{"compound": "Rh5Sn", "space_group": "Cmmm, orthorhombic", "method": "DFT (PBEsol)", "average DOS within approximately ±0.4 eV of the Fermi level [states/eV per atom]": 1.185}
{"compound": "ordered Ta0.5Nb0.5Zn2Tl", "space_group": "P4/mmm, tetragonal", "system": "(2+2) SL", "method": "r2SCAN meta-GGA", "average DOS within approximately ±0.4 eV of the Fermi level [states/eV per atom]": 0.265}
{"compound": "Mo3Ta", "space_group": "P4/mmm, tetragonal", "method": "r2SCAN meta-GGA", "average DOS within approximately ±0.4 eV of the Fermi level [states/eV per atom]": 0.483}
{"compound": "SnSiC", "space_group": "I-4m2", "method": "LAK", "average DOS within approximately ±0.4 eV of the Fermi level [states/eV per atom]": 0.274}